Simulation summary

crystal; system; method; magnetic moment within the Ti's atomic spheres (at 87.82 fs) [μB]; magnetic moment within the Ti's atomic spheres (at 107.47 fs) [μB]; magnetic moment within the Ti's atomic spheres (at 132.73 fs) [μB]; magnetic moment within the Ti's atomic spheres (at 160.8 fs) [μB]
initially bare TiN(100), then modified (N replaced by 3 F: 1.4 per nm²); recoil ejection of Ti from the surface, kick along the outward normal to the Ti atom, which has 4 Ti-N and 1 Ti-F bonds to the surface and lies 2.04 Å below the highest atom, 0.71 nm² cell at 0 K, one trajectory after a recoil of 9.235 eV; r2SCAN molecular dynamics; 2.36; 2.37; 2.44; 2.45